First-principles data

formula & system & theory & remark & log10 of an upper bound on the rate constant in s⁻¹ (300 °C, in 100 Pa of N2) \\
\hline
the gas-phase reaction MoOBr3 → MoOBr2 + Br & - & a collision-limit estimate on ωB97M(2)//PBE0-D3(BJ) with Lindemann falloff & not checked against measurements & -9.4 \\
gas-phase reaction Ta((CH3)3CN)(N(CH3)2)3 → Ta(CH3C(CH3)N)(N(CH3)2)3 + CH3 & - & a collision-limit estimate on PBE0-D3(BJ) with Lindemann falloff & not checked against measurements & -6.1 \\
gas-phase reaction Al(CH3CH(CH2)CH3)2(CH3O) → Al(CH3CH(CH2)CH3)(CH3O) + CH3CH(CH2)CH3 & - & a collision-limit estimate on r²SCAN-D4//PBE0-D3(BJ) with Lindemann falloff & not checked against measurements & -6.6 \\
gas-phase reaction Al(iPr-amd)Cl2 → Al(CH3CH(CH3)NC(CH3)NCHCH3)Cl2 + CH3 & iPr-amd: N,N'-diisopropylacetamidinate & a collision-limit estimate on ωB97M(2)//PBE0-D3(BJ) with Lindemann falloff & not checked against measurements & -11.2 \\
gas-phase reaction BHBr2 → BBr2 + H & - & a collision-limit estimate on ωB97M-V//PBE0-D3(BJ) with Lindemann falloff & not checked against measurements & -27.1 \\
gas-phase reaction HfF4 → HfF3 + F & - & a collision-limit estimate on r²SCAN-D4//PBE0-D3(BJ) with Lindemann falloff & not checked against measurements & -42.9 \\
the gas-phase reaction PhMe → cyclo[CCHCHCHCHCH] + CH3 & - & a collision-limit estimate on PBE0-D3(BJ) with Lindemann falloff & not checked against measurements & -20.4 \\
gas-phase reaction SiF(CH3)3 → SiF(CH3)2 + CH3 & - & a collision-limit estimate on ωB97M-V//PBE0-D3(BJ) with Lindemann falloff & not checked against measurements & -18.0 \\
gas-phase reaction Hdmap → CH3NCH2CH(CH3)OH + CH3 & Hdmap: 1-dimethylamino-2-propanol & a collision-limit estimate on CCSD(T)//PBE0-D3(BJ) with Lindemann falloff & not checked against measurements & -10.0 \\
the gas-phase reaction Rh(C2H4)2Cp → Rh(C2H4)Cp + C2H4 & - & a collision-limit estimate on ωB97M(2)//PBE0-D3(BJ) with Lindemann falloff & not checked against measurements & 1.7 \\
gas-phase reaction AlH2Br → AlHBr + H & - & a collision-limit estimate on ωB97M(2)//PBE0-D3(BJ) with Lindemann falloff & not checked against measurements & -19.5 \\
gas-phase reaction Al(CH3)2Cp → Al(CH3)2 + Cp & - & a collision-limit estimate on PBE0-D3(BJ) with Lindemann falloff & not checked against measurements & -10.1 \\
the gas-phase reaction SiH3N(C(CH3)(NCH(CH3)2))(CH(CH3)2) → HiPr-amd + SiH2 & HiPr-amd: N,N'-diisopropylacetamidine & transition-state theory on ωB97M(2)//PBE0-D3(BJ) with Lindemann falloff & the same calculation in ωB97M-V missed its lab check on main-group rates; the saddle lies below the separated products & -5.5 \\
gas-phase reaction BH2N(CH3)2 → BH2N(CH2)(CH3) + H & - & a collision-limit estimate on PBE0-D3(BJ) with Lindemann falloff & not checked against measurements & -16.9 \\
gas-phase reaction AlH2(MeCp) → AlH + MeCpH & MeCpH: 1-methylcyclopentadiene & transition-state theory on ωB97M(2)//PBE0-D3(BJ) with Lindemann falloff & the same calculation in ωB97M-V missed its lab check on main-group rates; a bond opens before this saddle, over an unknown barrier & -7.1 \\
gas-phase reaction Al(CH3CH(CH3)O)Cl2 → Al(CH3CH(CH3)O)Cl + Cl & - & a collision-limit estimate on PBE0-D3(BJ) with Lindemann falloff & not checked against measurements & -26.3 \\